DFT results

Ge3≡Ge• dangling bond near the GeO₂/Ge(001) interface, 1.4 Å from interface 2 on the Ge side; r2SCAN (remark: one site in one model; one charge is only metastable; the same calculation in HSE06 failed its lab check on Si and SiC); E_t − E_v (+1/0), Ge -0.46 eV; E_t − E_v (0/-1), Ge -0.07 eV
Si dangling bond (backed by two O and one Ge) near the interface of SiO2 on Ge(001), 1.1 angstroms inside the SiO₂ (amorphous) from interface 2; HSE06 (remark: one site in one model; one charge is only metastable; a nearby site is lower; a lower state of another sort isn't counted; this method missed its lab check); E_t − E_v (+1/0), Ge 1.22 eV; E_t − E_v (0/-1), Ge 0.93 eV
germanium dangling bond with two Ge neighbors and one O neighbor, near the interface between Ge(001) and Al₂O₃, d = 0.8 Å into Ge, interface 1: upper Ge(001)/Al₂O₃; HISS (remark: one site in one model; the same calculation in HSE06 failed its lab check on Si and SiC); E_t − E_v (0/-1), Ge 0.31 eV